## orthorhombic nickel monoaluminide in No. 59, (001) facet, t_film = 15.3 Å
DFT (PBE) results
surface energy γ: 1.21 J/m2

## θ-Al2O3 in C2/m, (001) surface, 5.5 Å film
DFT (PBEsol) results
surface energy γ: 1.13 J/m2
observed: Al2O3 (phase not stated): mean surface energy 0.905 J/m² (face)

## trigonal Cs2NaBr3 in No. 164, (11-20) facet, t_film = 4.7 Å
DFT (PBE) results
remark: doubtful: it includes the strain energy of another functional's geometry
surface energy γ: 0.11 J/m2

## MoSi2-type FeAl2 in No. 139, (110) facet, t_film = 6.3 Å
MEAM (force field) results
surface energy γ: 1.05 J/m2

## rhombohedral HfSiC2 in No. 160, (11-20) facet, t_film = 9.9 Å
DFT (PBE) results
surface energy γ: 1.36 J/m2

## orthorhombic La3Sc in No. 44, (100) facet, t_film = 5.4 Å
PET-OMat-S (machine-learned potential) results
surface energy γ: 0.76 J/m2

## rhombohedral lithium gallium telluride in No. 160, (11-20) facet, t_film = 15.4 Å
DFT (PBE) results
surface energy γ: 0.14 J/m2

## tetragonal lithium calcium silicate in No. 121, (100) facet, t_film = 12.6 Å
rVV10 results
remark: doubtful: it includes the strain energy of another functional's geometry
surface energy γ: 1.29 J/m2

## Cu2InAlO4 in R-3m, (11-20) surface, 6.1 Å film
RPBE+D3 results
remark: doubtful: it includes the strain energy of another functional's geometry
surface energy γ: 0.92 J/m2

## tetragonal Ti2Ag in No. 139, (110) facet, t_film = 10.4 Å
WC results
remark: doubtful: it includes the strain energy of another functional's geometry
surface energy γ: 2.04 J/m2

## hexagonal LiPt2Sn in No. 194, (10-10) facet, t_film = 3.9 Å
r2SCAN+SOC results
remark: doubtful: it includes the strain energy of another functional's geometry
surface energy γ: 1.34 J/m2

## Ta2MoCo in Fm-3m, (110) surface, 4.4 Å film
EAM (force field) results
surface energy γ: 2.00 J/m2

## Ag3In in P-3m1, (10-10) surface, 7.8 Å film
DFT (PBEsol) results
surface energy γ: 0.62 J/m2

## tetragonal lithium hexafluoroplatinate(IV) in No. 136, (001) facet, t_film = 9.2 Å
DFT-LDA results
surface energy γ: 0.59 J/m2

## cuprite-type silver oxide in No. 224, (111) facet, t_film = 10.7 Å
MACE-MPA-0 (machine-learned potential) results
surface energy γ: 0.50 J/m2

## wurtzite magnesium telluride, (10-10) facet, t_film = 4.0 Å
LAK results
remark: doubtful: it includes the strain energy of another functional's geometry
surface energy γ: 0.30 J/m2

## rhombohedral B2NP in No. 160, (11-20) facet, t_film = 8.7 Å
WC results
remark: doubtful: it includes the strain energy of another functional's geometry
surface energy γ: 0.61 J/m2

## orthorhombic InGa2Sb3 in No. 44, (010) facet, t_film = 6.7 Å
PET-MAD-S 1.6 (machine-learned potential) results
surface energy γ: 0.55 J/m2

## trigonal Co2Pd in No. 164, (11-20) facet, t_film = 3.8 Å
DFT-LDA results
surface energy γ: 2.55 J/m2

## monoclinic GaBAl2As2Sb2 in No. 8, (010) facet, t_film = 10.0 Å
PET-MAD-S 1.6+D3(BJ) (machine-learned potential) results
surface energy γ: 0.81 J/m2

## tetragonal CuBiOTe in No. 129, (100) facet, t_film = 6.0 Å
PET-OMat-S (machine-learned potential) results
surface energy γ: 0.37 J/m2

## trigonal Cd3ZnSe2Te2 in No. 156, (11-20) facet, t_film = 6.7 Å
DFT (PBE) results
surface energy γ: 0.15 J/m2

## cubic potassium telluride in No. 225, (111) facet, t_film = 9.5 Å
r2SCAN meta-GGA results
surface energy γ: 0.16 J/m2

## β-FeB in Pnma, (001) surface, 4.0 Å film
BLYP results
remark: doubtful: it includes the strain energy of another functional's geometry
surface energy γ: 1.95 J/m2

## trigonal Ba2TiNbS6 in No. 164, (10-10) facet, t_film = 11.5 Å
DFT (PBE) results
remark: doubtful: it includes the strain energy of another functional's geometry
surface energy γ: 0.29 J/m2

## monoclinic ordered Mg0.6Zn0.4O in No. 12, (100) facet, t_film = 8.6 Å
PBE+U results
remark: doubtful: it includes the strain energy of another functional's geometry
surface energy γ: 2.55 J/m2

## lautite (CuAsS) in No. 62, (001) facet, t_film = 5.4 Å
r2SCAN meta-GGA results
surface energy γ: 0.94 J/m2

## halite (sodium chloride), (001) facet, t_film = 8.4 Å
CHGNet 0.3.0 (machine-learned potential) results
surface energy γ: 0.12 J/m2
observed: surface energy 0.3 J/m² ((001) face, extrapolated to 0 K, cleavage or contact angle)

## monoclinic Sn2Ge4Se3Te3 in No. 8, (010) facet, t_film = 18.8 Å
rev-vdW-DF2 results
remark: doubtful: it includes the strain energy of another functional's geometry
surface energy γ: 0.42 J/m2

## tetragonal Ga2AlSbAs2 in No. 119, (100) facet, t_film = 6.2 Å
DFT (PBEsol) results
surface energy γ: 0.70 J/m2

## trigonal magnesium silicon nitride in No. 156, (11-20) facet, t_film = 9.3 Å
SevenNet-0+D3(BJ) (machine-learned potential) results
surface energy γ: 1.29 J/m2

## rhombohedral ordered Zr0.5Ti0.5N in No. 166, (11-20) facet, t_film = 7.8 Å
PET-OMat-S (machine-learned potential) results
surface energy γ: 2.36 J/m2